Calculated properties

With r2SCAN, we obtain for a (110)-oriented tetragonal intermetallic TaAu5 surface (P4/mmm) (slab thickness = 8.2 Å) an average nearest-neighbor distance ⟨dNN⟩ of 2.833 Å, a slab thickness between the outermost nuclei of 6.349 Å and a minimum nearest-neighbour distance of 2.775 Å. Calculations on a (110)-oriented orthorhombic Ba4OP2 surface (Cmce) (slab thickness = 6.5 Å) with HSE06 yield an average nearest-neighbor distance ⟨dNN⟩ of 2.740 Å, a slab thickness between the outermost nuclei of 5.509 Å and a minimum nearest-neighbour distance of 2.408 Å. Calculations on a (001)-oriented cubic tin nitride SnN2 surface (Pa-3) (slab thickness = 12.7 Å) with HSE06 yield an average nearest-neighbor distance ⟨dNN⟩ of 1.693 Å, a slab thickness between the outermost nuclei of 11.05 Å and a minimum nearest-neighbour distance of 1.458 Å. With PBEsol, we obtain for a (100)-oriented orthorhombic indium aluminum antimonide In2AlSb3 surface (Pmmn) (slab thickness = 10.0 Å) an average nearest-neighbor distance ⟨dNN⟩ of 2.895 Å, a slab thickness between the outermost nuclei of 8.520 Å and a minimum nearest-neighbour distance of 2.747 Å. With r2SCAN, we obtain for a (110)-oriented cubic intermetallic MgZrCo2 surface (Fm-3m) (slab thickness = 4.3 Å) an average nearest-neighbor distance ⟨dNN⟩ of 2.453 Å, a slab thickness between the outermost nuclei of 2.721 Å and a minimum nearest-neighbour distance of 2.386 Å. With PBEsol, we obtain for a (101)-oriented tetragonal intermetallic MnCo5 surface (P4/mmm) (slab thickness = 4.7 Å) an average nearest-neighbor distance ⟨dNN⟩ of 2.320 Å, a slab thickness between the outermost nuclei of 4.262 Å and a minimum nearest-neighbour distance of 2.214 Å. With r²SCAN+D3(BJ), we obtain for a sheet of monoclinic Ga6SSe3Te2 (Cm) (number of layers: 2) an average nearest-neighbor distance ⟨dNN⟩ of 2.449 Å, a vertical distance between the top and bottom atoms of 12.74 Å and an avg. interlayer spacing of 7.326 Å. Calculations on a (110) film of Nb8Pt (about 14 Å thick, with Mo for the outermost Nb) with PBEsol yield an average nearest-neighbor distance ⟨dNN⟩ of 2.685 Å, a vertical distance between the top and bottom atoms of 11.29 Å and a distance from a substituted site to the nearest host atom in the film of 2.591 Å.